First-principles data

Calculations on the (11-20) surface of HgSbAs in P3m1 (15.8 Å film) with r²SCAN+SOC yield an electron work function of 4.3 eV.